Task: estimate the HSE06 result for a Mg substitutional on Si (Mg_Si) in β-Si3N4 (P6_3/m, No. 176) (charge state 0, 2 unpaired spins) (remark: its small supercell probably lowers the symmetry; the force constants are rough).
Answer: Mg–N bond-stretching force constant (2 nearest N neighbours) 12.5 eV/Å², spring constant for stretching between magnesium and the 3rd closest nitrogen atom 10.0 eV/Å² and k_stretch(Mg–N) for the 4th nearest N 7.7 eV/Å²